LAK on r2SCAN geometries run on amorphous oxide of Ga and Zn in the atomic ratio 2:1, O atom (bonded to 3 Ga; 2.91 Å from the defect) at an O vacancy (charge +2; the missing O was bonded to 2 Ga and 1 Zn; nearest metals Zn at 1.7 Å, Ga at 2.2 Å, Ga at 2.6 Å, Ga at 3.1 Å and Zn at 3.1 Å) (remark: such values missed their lab check; a learned potential made the glass; includes a lasting rearrangement of the glass; the sign means little, as η is near 1) finished: ¹⁷O quadrupole coupling constant (C_Q) = 5.08 MHz
r²SCAN run on amorphous In-Ga-Zn oxide (In:Ga:Zn = 2:3:1), O atom (bonded to 2 In and 1 Ga at 1.85 to 2.19 Å), defect-free, quenched sample 3 (remark: such values missed their lab check; a learned potential made the glass) finished: ¹⁷O quadrupole coupling constant (C_Q) = 5.84 MHz, asymmetry parameter of the nuclear quadrupole interaction = 0.53
HSE06 on r2SCAN geometries run on a-InGaZnO (In:Ga:Zn = 3:2:1), O atom (bonded to 3 In and 1 Ga at 2.05 to 2.20 Å), melt-quench model no. 7, without defects (remark: such values missed their lab check; a learned potential made the glass) finished: ¹⁷O quadrupole coupling constant (C_Q) = -2.04 MHz
LAK on r2SCAN geometries run on amorphous oxide of In and Ga in the atomic ratio 1:5, O atom (bonded to 3 Ga; 2.72 Å from the defect) at an O vacancy holding one H (charge +1; as H on metal; the missing O was bonded to 3 Ga; nearest metals Ga at 1.8 Å, Ga at 1.9 Å, Ga at 2.2 Å, Ga at 3.6 Å and Ga at 3.8 Å) (remark: such values missed their lab check; a learned potential made the glass) finished: ¹⁷O quadrupole coupling constant (C_Q) = 4.36 MHz
HSE06 on r2SCAN geometries run on amorphous In-Zn oxide (In:Zn = 2:1), O atom (neighbours Zn at 1.94 Å (which has 4 O), Zn at 1.95 Å (4 O), Zn at 1.96 Å (4 O), Zn at 1.97 Å (4 O); 2.59 Å from the defect) at an O vacancy holding one H (charge +1; as H on metal; the missing O was bonded to 2 In and 2 Zn; nearest metals Zn at 2.2 Å, Zn at 2.3 Å, In at 2.3 Å, In at 2.6 Å and In at 3.0 Å) (remark: such values missed their lab check; a learned potential made the glass) finished: ¹⁷O quadrupole coupling constant (C_Q) = 0.61 MHz, asymmetry parameter of the nuclear quadrupole interaction = 0.76
LAK on r2SCAN geometries run on a-InGaZnO (In:Ga:Zn = 1:2:1), O atom (bonded to 2 Ga and 1 Zn; 3.76 Å from the defect) at an O vacancy with one H 3.9 Å away (charge -1; as H on metal; the missing O was bonded to 2 Ga and 1 Zn; the metals nearest to the vacant site are Ga at 1.3 Å, Ga at 2.1 Å, In at 2.1 Å, Ga at 3.3 Å and Ga at 3.4 Å) (remark: such values missed their lab check; a learned potential made the glass; metals trap two of the electrons, and in HSE06 such forms are almost never as stable as charge +1) finished: ¹⁷O quadrupole coupling constant (C_Q) = 4.63 MHz
HSE06 on r2SCAN geometries run on amorphous oxide of In and Ga in the atomic ratio 1:1, O atom (bonded to 2 In and 2 Ga; 3.90 Å from the defect) at an O vacancy holding two H (charge +2; as one H on metal and a hydroxyl; the missing O was bonded to 2 In and 1 Ga; nearest metals Ga at 1.8 Å, In at 2.3 Å, In at 2.9 Å, In at 3.7 Å and Ga at 3.7 Å) (remark: such values missed their lab check; a learned potential made the glass) finished: ¹⁷O quadrupole coupling constant (C_Q) = -2.81 MHz
HSE06 on r2SCAN geometries run on amorphous-phase Ga2O3, O atom (bonded to 3 Ga; 2.60 Å from the defect) at interstitial H (charge -1; as a hydroxyl; nearest metals Ga at 2.5 Å, Ga at 2.5 Å, Ga at 2.7 Å, Ga at 2.9 Å and Ga at 3.1 Å) (remark: such values missed their lab check; a learned potential made the glass; metals trap two of the electrons) finished: ¹⁷O quadrupole coupling constant (C_Q) = 5.61 MHz
r²SCAN run on amorphous oxide of Ga and Zn in the atomic ratio 5:1, O atom (bonded to 2 Ga at 1.75 to 1.78 Å), melt-quench model no. 5, without defects (remark: such values missed their lab check; a learned potential made the glass) finished: ¹⁷O quadrupole coupling constant (C_Q) = 5.11 MHz, asymmetry parameter of the nuclear quadrupole interaction = 0.69
LAK on r2SCAN geometries run on a-InGaZnO (In:Ga:Zn = 1:3:2), O atom (bonded to 1 In, 1 Ga and 2 Zn; 3.50 Å from the defect) at an O vacancy holding one H (charge +1; as H on metal; the missing O was bonded to 2 In, 1 Ga and 1 Zn; nearest metals In at 2.0 Å, Zn at 2.1 Å, In at 2.4 Å, Ga at 3.0 Å and Ga at 3.3 Å) (remark: such values missed their lab check; a learned potential made the glass) finished: ¹⁷O quadrupole coupling constant (C_Q) = -2.58 MHz
LAK on r2SCAN geometries run on amorphous oxide of In and Ga in the atomic ratio 2:1, O atom (bonded to 1 In and 3 Ga; 3.63 Å from the defect) at an O vacancy (charge 0; the missing O was bonded to 1 In and 2 Ga; nearest metals In at 1.8 Å, Ga at 1.8 Å, Ga at 2.7 Å, Ga at 3.0 Å and In at 3.6 Å) (remark: such values missed their lab check; a learned potential made the glass; the structure isn't a minimum in HSE06; it may ionize in a larger cell) finished: ¹⁷O quadrupole coupling constant (C_Q) = 3.95 MHz
r²SCAN run on amorphous oxide of Ga and Zn in the atomic ratio 1:5, O atom (bonded to 1 Ga and 3 Zn; 3.88 Å from the defect) at interstitial H (charge -1; as a hydroxyl; nearest metals Zn at 2.3 Å, Zn at 2.3 Å, Zn at 2.4 Å, Zn at 2.4 Å and Zn at 2.5 Å) (remark: such values missed their lab check; a learned potential made the glass; it may ionize in a larger cell; metals trap two of the electrons, and in HSE06 such forms are almost never as stable as charge +1; includes a lasting rearrangement of the glass) finished: ¹⁷O quadrupole coupling constant (C_Q) = -2.61 MHz, asymmetry parameter of the nuclear quadrupole interaction = 0.41
HSE06 on r2SCAN geometries run on amorphous In-Ga oxide (In:Ga = 3:1), O atom (bonded to 3 In and 1 Ga at 2.04 to 2.29 Å), defect-free, quenched sample 7 (remark: such values missed their lab check; a learned potential made the glass) finished: ¹⁷O quadrupole coupling constant (C_Q) = 3.79 MHz
LAK on r2SCAN geometries run on a-InGaZnO (In:Ga:Zn = 2:1:3), O atom (of a hydroxyl; neighbours Ga at 2.04 Å (which has 5 O), Zn at 2.17 Å (6 O), In at 2.36 Å (5 O); H at 0.972 Å; 0.97 Å from the defect) at interstitial H (charge +1; as a hydroxyl; nearest metals Ga at 2.5 Å, In at 2.5 Å, Ga at 2.8 Å, Zn at 2.9 Å and In at 2.9 Å) (remark: such values missed their lab check; a learned potential made the glass) finished: ¹⁷O quadrupole coupling constant (C_Q) = -6.81 MHz, asymmetry parameter of the nuclear quadrupole interaction = 0.50
r²SCAN run on amorphous oxide of Ga and Zn in the atomic ratio 1:2, O atom (bonded to 1 Ga and 2 Zn; 2.54 Å from the defect) at an O vacancy holding two H (charge 0; as two H on metals; the missing O was bonded to 1 Ga and 3 Zn; nearest metals Ga at 1.7 Å, Zn at 2.2 Å, Zn at 2.4 Å, Zn at 2.5 Å and Zn at 3.3 Å) (remark: such values missed their lab check; a learned potential made the glass; includes a lasting rearrangement of the glass) finished: ¹⁷O quadrupole coupling constant (C_Q) = 4.74 MHz, asymmetry parameter of the nuclear quadrupole interaction = 0.46
HSE06 on r2SCAN geometries run on amorphous-phase In2O3, O atom (bonded to 3 In at 2.06 to 2.09 Å), melt-quench model no. 6, without defects (remark: such values missed their lab check; a learned potential made the glass) finished: ¹⁷O quadrupole coupling constant (C_Q) = 5.92 MHz
r²SCAN run on a-InGaZnO (In:Ga:Zn = 5:1:3), O atom (bonded to 2 In and 2 Zn at 1.92 to 2.20 Å), melt-quench model no. 5, without defects (remark: such values missed their lab check; a learned potential made the glass) finished: ¹⁷O quadrupole coupling constant (C_Q) = 2.14 MHz, asymmetry parameter of the nuclear quadrupole interaction = 0.25
r²SCAN run on amorphous In-Ga-Zn oxide (In:Ga:Zn = 4:1:1), O atom (bonded to 3 In and 1 Zn; 3.56 Å from the defect) at an O vacancy with one H 3.6 Å away (charge -1; as H on metal; the missing O was bonded to 2 In, 1 Ga and 1 Zn; the metals nearest to the vacant site are Zn at 1.8 Å, In at 1.8 Å, Zn at 2.5 Å, In at 2.7 Å and In at 3.5 Å) (remark: such values missed their lab check; a learned potential made the glass; it may ionize in a larger cell; metals trap two of the electrons, and in HSE06 such forms are almost never as stable as charge +1) finished: ¹⁷O quadrupole coupling constant (C_Q) = 2.86 MHz, asymmetry parameter of the nuclear quadrupole interaction = 0.50
r²SCAN run on amorphous In-Ga-Zn oxide (In:Ga:Zn = 10:1:1), O atom (bonded to 4 In; 3.42 Å from the defect) at interstitial H (charge +1; as a hydroxyl; nearest metals In at 2.6 Å, In at 2.6 Å, Zn at 2.7 Å, In at 2.8 Å and In at 3.3 Å) (remark: such values missed their lab check; a learned potential made the glass; the sign means little, as η is near 1) finished: ¹⁷O quadrupole coupling constant (C_Q) = 2.46 MHz, asymmetry parameter of the nuclear quadrupole interaction = 0.97
r²SCAN run on amorphous In-Ga-Zn oxide (In:Ga:Zn = 1:4:1), O atom (bonded to 1 In, 1 Ga and 1 Zn; 3.36 Å from the defect) at interstitial H (charge +1; as a hydroxyl; nearest metals Ga at 2.3 Å, In at 2.8 Å, Ga at 3.0 Å, Zn at 3.1 Å and Ga at 3.2 Å) (remark: such values missed their lab check; a learned potential made the glass; includes a lasting rearrangement of the glass) finished: ¹⁷O quadrupole coupling constant (C_Q) = 4.32 MHz, asymmetry parameter of the nuclear quadrupole interaction = 0.70
r²SCAN run on amorphous oxide of In and Ga in the atomic ratio 1:2, O atom (bonded to 3 Ga; to 1 In and 3 Ga without the defect; 3.83 Å from the defect) at interstitial H (charge -1; as a hydroxyl; nearest metals Ga at 2.5 Å, In at 2.7 Å, Ga at 3.1 Å, In at 3.2 Å and Ga at 3.2 Å) (remark: such values missed their lab check; a learned potential made the glass; the structure isn't a minimum in HSE06; metals trap two of the electrons, and in HSE06 such forms are almost never as stable as charge +1; includes a lasting rearrangement of the glass) finished: ¹⁷O quadrupole coupling constant (C_Q) = 3.72 MHz, asymmetry parameter of the nuclear quadrupole interaction = 0.24
HSE06 on r2SCAN geometries run on a-InGaZnO (In:Ga:Zn = 3:1:1), O atom (bonded to 1 In, 1 Ga and 1 Zn; 2.36 Å from the defect) at interstitial H (charge -1; as a hydroxyl; nearest metals Ga at 2.5 Å, In at 2.6 Å, In at 2.7 Å, Zn at 2.8 Å and In at 2.8 Å) (remark: such values missed their lab check; a learned potential made the glass; it may ionize in a larger cell; metals trap two of the electrons, and in HSE06 such forms are almost never as stable as charge +1) finished: ¹⁷O quadrupole coupling constant (C_Q) = 5.56 MHz
r²SCAN run on amorphous oxide of In and Zn in the atomic ratio 1:5, O atom (bonded to 4 Zn; 3.85 Å from the defect) at interstitial H (charge -1; as a hydroxyl; nearest metals Zn at 2.3 Å, Zn at 2.3 Å, Zn at 2.5 Å, Zn at 2.5 Å and In at 2.6 Å) (remark: such values missed their lab check; a learned potential made the glass; it may ionize in a larger cell; metals trap two of the electrons, and in HSE06 such forms are almost never as stable as charge +1) finished: ¹⁷O quadrupole coupling constant (C_Q) = 4.29 MHz, asymmetry parameter of the nuclear quadrupole interaction = 0.35
LAK on r2SCAN geometries run on amorphous oxide of In and Zn in the atomic ratio 1:1, O atom (bonded to 2 In and 2 Zn; 3.43 Å from the defect) at an O vacancy (charge +2; the missing O was bonded to 4 In; nearest metals In at 2.3 Å, In at 2.5 Å, In at 2.7 Å, In at 2.8 Å and Zn at 3.1 Å) (remark: such values missed their lab check; a learned potential made the glass; includes a lasting rearrangement of the glass) finished: ¹⁷O quadrupole coupling constant (C_Q) = 4.10 MHz
LAK on r2SCAN geometries run on amorphous oxide of Ga and Zn in the atomic ratio 1:1, O atom (bonded to 1 Ga and 2 Zn; to 2 Ga and 1 Zn without the defect; 2.79 Å from the defect) at interstitial H (charge -1; as H on metal; nearest metals Ga at 1.6 Å, Ga at 2.5 Å, Zn at 2.7 Å, Ga at 2.8 Å and Zn at 3.0 Å) (remark: such values missed their lab check; a learned potential made the glass; usually not the lowest form at this charge; includes a lasting rearrangement of the glass) finished: ¹⁷O quadrupole coupling constant (C_Q) = -4.88 MHz
HSE06 on r2SCAN geometries run on melt-quenched amorphous InGaZnO4 (quench rate 270 K/ps), O atom (bonded to 3 In and 1 Ga; 2.92 Å from the defect) at interstitial H (charge +1; as a hydroxyl; nearest metals Ga at 2.4 Å, Zn at 2.5 Å, Ga at 3.2 Å, Ga at 3.3 Å and In at 3.4 Å) (remark: such values missed their lab check; a learned potential made the glass) finished: ¹⁷O quadrupole coupling constant (C_Q) = 2.73 MHz
LAK on r2SCAN geometries run on amorphous In-Zn oxide (In:Zn = 5:1), O atom (bonded to 4 In; 2.98 Å from the defect) at interstitial H (charge -1; as a hydroxyl; nearest metals Zn at 2.4 Å, In at 2.6 Å, In at 2.9 Å, In at 3.0 Å and In at 3.0 Å) (remark: such values missed their lab check; a learned potential made the glass; the structure isn't a minimum in HSE06; it may ionize in a larger cell; metals trap two of the electrons, and in HSE06 such forms are almost never as stable as charge +1; includes a lasting rearrangement of the glass) finished: ¹⁷O quadrupole coupling constant (C_Q) = -1.40 MHz
LAK on r2SCAN geometries run on a-InGaZnO (In:Ga:Zn = 1:1:2), O atom (bonded to 2 In, 1 Ga and 1 Zn; 3.65 Å from the defect) at interstitial H (charge -1; as H on metal; nearest metals Ga at 1.6 Å, In at 2.2 Å, Zn at 2.6 Å, Zn at 2.7 Å and Ga at 3.6 Å) (remark: such values missed their lab check; a learned potential made the glass; usually not the lowest form at this charge; includes a lasting rearrangement of the glass) finished: ¹⁷O quadrupole coupling constant (C_Q) = 2.70 MHz
HSE06 on r2SCAN geometries run on amorphous In-Ga-Zn oxide (In:Ga:Zn = 1:3:6), O atom (bonded to 1 In and 2 Ga; 3.40 Å from the defect) at an O vacancy with one H 3.7 Å away (charge -1; as H on metal; the missing O was bonded to 1 Ga and 3 Zn; the metals nearest to the vacant site are Ga at 1.3 Å, Ga at 1.7 Å, Zn at 2.3 Å, Zn at 3.3 Å and Zn at 3.4 Å) (remark: such values missed their lab check; a learned potential made the glass; metals trap two of the electrons, and in HSE06 such forms are almost never as stable as charge +1) finished: ¹⁷O quadrupole coupling constant (C_Q) = 5.37 MHz
HSE06 on r2SCAN geometries run on amorphous In-Zn oxide (In:Zn = 1:3), O atom (bonded to 1 In and 3 Zn; 2.92 Å from the defect) at two interstitial H from a split H2 (charge 0; as one H on metal and a hydroxyl; the metals nearest to either H are Zn at 1.6 Å, Zn at 2.3 Å, Zn at 2.4 Å, Zn at 2.4 Å and Zn at 2.6 Å) (remark: such values missed their lab check; a learned potential made the glass) finished: ¹⁷O quadrupole coupling constant (C_Q) = 1.78 MHz